First-principles data

Within PBEsol+D4, t-Te is found to have a compression modulus of 44 GPa. In the lab, it shows a bulk modulus of 23.3 GPa (298 K).
zinc blende SiGe was studied in PBEsol, where its compression modulus equals 82 GPa.